First-principles data

crystal  symmetry  system  functional  remark  result
monoclinic ScSbS3  P21/m  two-dimensional structure, 2L  HSE06+D3(BJ)  -  calculated Eg^dir 1.791 eV
NiCu3  Pm-3m  -  DFT-LDA  -  mean density of states in a window of roughly ±0.4 eV centred on EF 0.713 states/eV per atom
tetragonal CaIr2Si  I41/amd  -  r2SCAN+SOC  -  mean density of states in a window of roughly ±0.4 eV centred on EF 0.441 states/eV per atom
orthorhombic Y3AgPd2Si2Ge  Amm2  -  r²SCAN  -  ρ_calc 6.831 g/cm³; average nearest-neighbor distance 2.711 Å; lattice parameter a 4.161 Å; unit cell dimension b 11.90 Å; unit cell dimension c 7.031 Å; average distance from Ag to its 12 nearest neighbors 3.036 Å
RuCo4InGa2  I4/mmm  -  PET-OMat-S (machine-learned potential)  -  V/N 12.9 Å^3/atom
monoclinic KSnH (010)  P21/m  slab thickness = 11.4 Å  r²SCAN  -  electron affinity (EA) 2.60 eV
monoclinic Pd4Au3Sn2 (010)  C2/m  slab thickness = 4.1 Å  GGA-PBEsol  doubtful  mean density of states in a window of roughly ±0.2 eV centred on EF 0.455 states/eV per atom
La3RuSn  -  (010) film, about 7 Å thick (on the ordered crystal's own axes), with Lu for the outermost La  HSE  -  mean density of states in a window of roughly ±0.2 eV centred on EF 0.755 states/eV per atom
tetragonal LaAuZn2Ge (100)  I4mm  slab thickness = 8.5 Å  TM  -  mean density of states in a window of roughly ±0.2 eV centred on EF 0.524 states/eV per atom
MgSc3N  P1  O substituting for N (site 2 of 2), 1 in 6  GGA-PBEsol  -  mean density of states in a window of roughly ±0.4 eV centred on EF 0.963 states/eV per atom
orthorhombic BaSrGe3 (001)  Cmcm  slab thickness = 10.5 Å  HSE  doubtful: it includes the strain energy of another functional's geometry  surface energy per unit area 0.49 J/m^2
In5SnSe6  Cm  middle pair  r²SCAN  -  lattice parameter a 10.93 Å; unit cell dimension b 8.292 Å; unit cell dimension c 15.05 Å; minimum Sn–Sn separation 4.146 Å
cubic Cu3NiTe4  P-43m  -  GGA-PBEsol  -  mean density of states in a window of roughly ±0.4 eV centred on EF 0.690 states/eV per atom; Voigt–Reuss–Hill shear modulus 12.14 GPa; polycrystalline Young's modulus (Hill) 32.42 GPa; C11 42.42 GPa; C12 27.85 GPa; C44 17.10 GPa
rhombohedral Al3B2As5 (11-20)  R3m  slab thickness = 5.6 Å  HSE  -  average nearest-neighbor distance 2.155 Å; slab thickness d between the centres of the outermost atoms 4.629 Å; shortest interatomic contact 1.771 Å
rhombohedral Hf4Ti3CN6  R3m  -  r²SCAN  -  mean density of states in a window of roughly ±0.4 eV centred on EF 0.336 states/eV per atom
orthorhombic Hf3Co2Si2Ge  Cmc21  -  HSE  -  V/N 15.2 Å^3/atom